Computed values

Sr<sub>2</sub>CaIrSe<sub>6</sub> (space group P2<sub>1</sub>/c, no. 14) was studied in DFT-HSE06, where its calculated energy band gap equals 0.00 eV.

CsCl-type SnTe (at a pressure of 2 GPa) was studied in WC, where its calculated energy band gap equals 0.00 eV. In the lab, SnTe (rock salt) at ambient pressure shows a band gap of 0.18 eV (300 K, direct).

In<sub>6</sub>WO<sub>12</sub> (space group R-3, no. 148) ((10-10)-plane biaxial strain: +2.4%) was studied in DFT (LDA), where its calculated energy band gap equals 1.74 eV.

CsNa<sub>2</sub>P (space group Fm-3m, no. 225) was studied in DFT-HSE06, where its calculated energy band gap equals 1.60 eV.

BePb<sub>3</sub>S<sub>4</sub> (space group R-3m, no. 166) was studied in DFT-HSE06, where its calculated energy band gap equals 0.00 eV.

PbZrO<sub>3</sub> (space group P2<sub>1</sub>/m, no. 11) ([010] axis strained uniaxially by -1.2%) was studied in mBJ, where its calculated energy band gap equals 3.57 eV.

Within PBEsol+DMFT, Mn<sub>2</sub>Ge (space group P6<sub>3</sub>/mmc, no. 194) ((0001) biaxial strain, ε<sub>∥</sub> = +2.25%, ε<sub>⊥</sub> = 0) is found to have a calculated energy band gap of 0.00 eV.

NaO<sub>2</sub>Cl (space group Cmcm, no. 63) was studied in DFT-r2SCAN, where its calculated energy band gap equals 2.55 eV.